First-principles data

crystal, symmetry, theory, computed band gap [eV]
Pd3FeAg2, P4/mmm, DFT-HSE06, 0.0
Rh3NiGa2, P-3m1, DFT-HSE06, 0.0
Ti4LiAg, P4/mmm, DFT-HSE06, 0.0
ordered InGa0.5Al0.5Sb0.5As2.5, Cm, B3LYP, 1.0